DFT results

atomic H adsorbed on Mo(110) precovered with 2.3 acac per nm², 1.75 nm² cell, acac: acetylacetonate by optB88-vdW//rev-vdW-DF2 (remark: the same calculation in rev-vdW-DF2 missed its lab check on clean surfaces; the layer has a lower arrangement that the search missed; the clean surface's cell may differ in width) → change in adsorption energy relative to the clean surface (positive = weaker binding) 0.16 eV
CH3 adsorbed on Ir(111) precovered with 2.5 Me-amd per nm², 1.61 nm² cell, Me-amd: N,N'-dimethylacetamidinate by rev-vdW-DF2 (remark: this method missed its lab check on clean surfaces; the clean surface's cell may differ in width) → change in adsorption energy relative to the clean surface (positive = weaker binding) 0.03 eV
adsorbed SiH$_{3}$CH$_{3}$ on the Si-terminated (110) surface of Mo$_{3}$Si at a preadsorbed Si coverage of 17.7 atoms nm⁻², 1.35 nm² cell by optB88-vdW//rev-vdW-DF2 (remark: the same calculation in rev-vdW-DF2 missed its lab check on clean surfaces; the search may have missed a lower arrangement of the layer; it binds differently on the clean surface) → change in adsorption energy relative to the clean surface (positive = weaker binding) 0.79 eV
Ru(dmbd)(CO)3 adsorbed on Ru(10-15) precovered with 5.9 CO per nm², 1.69 nm² cell, dmbd: 2,3-dimethylbutadiene by rev-vdW-DF2 (remark: this method missed its lab check on clean surfaces; it may split as it lands) → change in adsorption energy relative to the clean surface (positive = weaker binding) 0.49 eV
SiH$_{2}$Cl coadsorbed with a pre-existing Cp adlayer (1.9 per nm²) on Co/Si-terminated CoSi(100), 1.56 nm² cell by RPBE//rev-vdW-DF2 (remark: the same calculation in rev-vdW-DF2 missed its lab check on clean surfaces; the clean surface's cell may differ in width) → change in adsorption energy relative to the clean surface (positive = weaker binding) -0.04 eV
CH2OH adsorbed on Rh(111) precovered with 1.3 acac per nm², 1.57 nm² cell, acac: acetylacetonate by RPBE//rev-vdW-DF2 (remark: the same calculation in rev-vdW-DF2 missed its lab check on clean surfaces; the clean surface's cell may differ in width) → change in adsorption energy relative to the clean surface (positive = weaker binding) 0.02 eV
SiH4 adsorbed on Si-terminated MnP-type RhSi(011) (axes b < a < c) precovered with 10.1 F per nm², 1.58 nm² cell by r2SCAN+rVV10//rev-vdW-DF2 (remark: the same calculation in rev-vdW-DF2 missed its lab check on clean surfaces; the surface itself rearranges; the layer rearranges into a lower form than its reference; an adsorbed state may be short-lived; it may split as it lands; may include a further rebuilding of the surface; it binds differently on the clean surface) → change in adsorption energy relative to the clean surface (positive = weaker binding) -0.11 eV
SiH$_{3}$N(CH$_{3}$)$_{2}$ on Si-precovered (8.8 nm⁻²), Si-terminated C54-TiSi$_{2}$(111), 1.36 nm² cell by r2SCAN+rVV10//rev-vdW-DF2 (remark: the same calculation in rev-vdW-DF2 missed its lab check on clean surfaces; an adsorbed state may be short-lived; it binds differently on the clean surface) → change in adsorption energy relative to the clean surface (positive = weaker binding) 0.12 eV
CO$_{2}$ on Al-terminated RuAl(100) with a preadsorbed CO density of 11.2 × 10¹⁴ cm⁻², 1.07 nm² cell by RPBE//rev-vdW-DF2 (remark: the same calculation in rev-vdW-DF2 missed its lab check on clean surfaces; an adsorbed state may be short-lived; it binds differently on the clean surface) → change in adsorption energy relative to the clean surface (positive = weaker binding) 0.93 eV
SiHCl2 adsorbed on Si-terminated IrSi(011) (axes b < a < c) precovered with 4.4 PF3 per nm², 1.57 nm² cell by optB88-vdW//rev-vdW-DF2 (remark: the same calculation in rev-vdW-DF2 missed its lab check on clean surfaces; an adsorbed state may be short-lived) → change in adsorption energy relative to the clean surface (positive = weaker binding) 1.45 eV
SiHCl3 adsorbed on Si-terminated TaSi2(10-12) precovered with 7.9 Br per nm², 1.53 nm² cell by r2SCAN+rVV10//rev-vdW-DF2 (remark: the same calculation in rev-vdW-DF2 missed its lab check on clean surfaces; the surface itself rearranges; an adsorbed state may be short-lived; the layer has a lower arrangement that the search missed; may include a further rebuilding of the surface) → change in adsorption energy relative to the clean surface (positive = weaker binding) 0.04 eV
Al(C2H5)3 adsorbed on Al-terminated γ-TiAl(110) precovered with 6.6 C2H5 per nm², 1.37 nm² cell by rev-vdW-DF2 (remark: this method missed its lab check on clean surfaces; the surface itself rearranges; an adsorbed state may be short-lived; it may split as it lands; may include a further rebuilding of the surface; it binds differently on the clean surface) → change in adsorption energy relative to the clean surface (positive = weaker binding) 0.49 eV